First-principles data

CrTi2F9 [C2]; r²SCAN+U; mean electron effective mass: 2.10 electron masses